Simulation summary

Task: estimate the r2SCAN on HSE06 geometries result for a Be-on-Si substitution neighboring a Ti-on-Si substitution in 4H-SiC (4H polytype, charge 0, spin 1, on the hexagonal site of Si and the quasi-cubic site of Si, about Cs symmetry, nucleus: Ti with 4 C at 1.99 to 2.06 Å, part of the defect, 4.33 Å from the atom with the most spin) (remark: transition-metal guests' couplings missed their lab check; the orbital term is left out, and may be large; in a test radical the isotropic part was over 25% off the all-electron value).
Answer: axial ⁴⁷Ti hyperfine coupling b (A∥ = a + 2b) -1.76 MHz

Task: estimate the r2SCAN+rVV10 result for the reaction Ta(NMe2)5 → Ta(NMe2)4* + NMe2* (dissociative adsorption) on bare anatase TiO2(101) (1.16 nm² cell) (remark: crowded by its periodic images).
Answer: zero-point correction to the activation barrier (from the adsorbed state) -0.03 eV and zero-point correction to the transition-state energy (relative to the separated reactants) -0.07 eV

Task: estimate the PW6B95-D3(BJ)//ωB97X-D3(BJ) result for the exchange reaction SiHCl2CH2CH3(g) + Zn(C2H5)2(g) → SiCl2(CH2CH3)2(g) + ZnH(C2H5)(g) (remark: not checked against measurements).
Answer: activation enthalpy at 298 K (from separated reactants, singlet path) 100.2 kJ/mol

Task: estimate the optB86b-vdW on r2SCAN geometries result for migration of the Al interstitial in hexagonal hafnium boride HfB2 in P6/mmm (remark: not checked against measurements).
Answer: migration barrier (in all three dimensions) 4.12 eV, energy of the true interstitial above the lowest form, where it takes a host atom's site 3.82 eV and migration barrier as a true interstitial, never resting on a host atom's site 0.30 eV

Q: What does DFT-r2SCAN give for a Ge dangling bond (backed by two Si and one Ge) with N in place of the Ge near the interface of SiO2 on relaxed Si0.5Ge0.5(001) (in the Si0.5Ge0.5, 1.4 Å away from interface 1) (remark: one site in one model; shallow levels aren't counted)?
A: The stable charge across the gap of Si0.5Ge0.5 is 0.00 e.

Task: estimate the G0W0@ωB97X-D3(BJ)//ωB97X-D3(BJ) result for gaseous SnCl2(CO) (name: carbonyldichlorotin) (remark: not checked against measurements).
Answer: binding energy of occupied level 8 (counted from the highest, with levels of like energy grouped) 16.4 eV, binding energy of occupied level 9 (counted from the highest, with levels of like energy grouped) 17.7 eV, binding energy of occupied level 10 (counted from the highest, with levels of like energy grouped) 20.5 eV, binding energy of occupied level 11 (counted from the highest, with levels of like energy grouped) 24.0 eV, binding energy of occupied level 12 (counted from the highest, with levels of like energy grouped) 24.5 eV and binding energy of occupied level 13 (counted from the highest, with levels of like energy grouped) 36.7 eV

Q: What does r2SCAN+rVV10 with HSE06 band edges give for an Al-on-Sb substitution in orthorhombic Sb2Se3 (4c Wyckoff site, 5 Se neighbors at an average of 2.84 Å, chemical potentials referenced to the elemental phases (Δμ_i = 0)) (remark: not checked against measurements)?
A: The formation energy with Fermi level in mid gap is -1.20 eV and the most stable charge with Fermi level in mid gap is 0.00 e.

Q: What does optB86b-vdW on r2SCAN geometries give for interstitial Mn in Ti2CN in I41/amd (an ordered alloy) (remark: not checked against measurements)?
A: The solution energy (against bulk Mn) is 6.24 eV.